* monoclinic MnMgSe2 in Cm: PBE min. Se–1NN distance 2.543 Å, d_max from Se to its first coordination shell 2.607 Å
* MgCd2SeTe2 in P3m1, -2.4% uniaxial strain along [1-100]: PBEsol (remark: doubtful) min. Se–1NN distance 2.633 Å
* monoclinic Cd8SSe7 in Pm: PBEsol min. Se–1NN distance 2.627 Å, d_max from Se to its first coordination shell 2.652 Å
* monoclinic InSe in C2/m: PBE+D3(BJ) min. Se–1NN distance 2.689 Å, d_max from Se to its first coordination shell 2.724 Å
* monoclinic Sn6SSe2Te3 in C2/m: PBEsol min. Se–1NN distance 2.977 Å, d_max from Se to its first coordination shell 2.982 Å
* monoclinic Pb4Se3Te in C2/m: PBEsol min. Se–1NN distance 3.057 Å, d_max from Se to its first coordination shell 3.088 Å
* monoclinic Pb2SiSe4 in P21/c: PBEsol min. Se–1NN distance 2.280 Å, d_max from Se to its first coordination shell 2.293 Å
* monoclinic Ge6Sn2Se7Te in Pm: r2SCAN min. Se–1NN distance 2.566 Å, d_max from Se to its first coordination shell 3.264 Å
* kieserite-type MgH2SeO5 in C2/c: PBE min. Se–1NN distance 1.658 Å, d_max from Se to its first coordination shell 1.684 Å
* Sn3Ge4SeTe6 in Cm: r2SCAN min. Se–1NN distance 2.599 Å, d_max from Se to its first coordination shell 3.334 Å
* monoclinic GaAlIn4Se3S3 in Cm: PBE+D3(BJ) min. Se–1NN distance 2.655 Å, d_max from Se to its first coordination shell 2.692 Å
* Sn2S3Se in P21/m: PBE+D3(BJ) min. Se–1NN distance 2.702 Å, d_max from Se to its first coordination shell 2.704 Å